DFT results

free-standing (111) slab of polar orthorhombic (Pca21) Hf0.5Zr0.5O2 with 6 cation layers, polar axis c, Hf and Zr in alternate planes, with 1 × (OH⁻ added on the positive face and H⁺ added on the negative face), doped with 1 Si for Hf per 45 Å² cell, dopants in the outermost cation layer at the polarization's positive face by r2SCAN on r2SCAN+rVV10 geometries (remark: the same calculation in r2SCAN+rVV10 missed its lab check) -> dopant segregation energy referenced to the film's central layers (negative when segregation is favoured) -1.350 eV per Si
substrate-free ZrO2 film 6 cation layers thick, cut parallel to the (001) plane of the antipolar Pbca crystal, bare surfaces, (hkl) referred to 10.1 × 5.3 × 5.1 Å, 1 Si-for-Zr substitution per 53 Å² cell, dopants in the outermost cation layer by r2SCAN on r2SCAN+rVV10 geometries (remark: the same calculation in r2SCAN+rVV10 missed its lab check) -> dopant segregation energy referenced to the film's central layers (negative when segregation is favoured) -2.333 eV per Si
free-standing (111) slab of polar orthorhombic (Pca21) HfO2 with 6 cation layers, polar axis: c, cell: 1×2 (90 Å²), adsorbates per cell: 2 OH⁻ on the positive face and 2 H⁺ on the negative, doping per cell: 1 Si_Hf, dopant position: outermost cation layer of the positive face by r2SCAN+rVV10 (remark: this method missed its lab check) -> dopant segregation energy referenced to the film's central layers (negative when segregation is favoured) -1.678 eV per Si
a free-standing (101) film of 6 cation layers cut from anatase (I41/amd) TiO2, 2×1 cell, bare, doped with 1 Si for Ti per 39 Å² cell, dopants in the outermost cation layer by r2SCAN+rVV10 (remark: this method missed its lab check) -> dopant segregation energy referenced to the film's central layers (negative when segregation is favoured) 0.047 eV per Si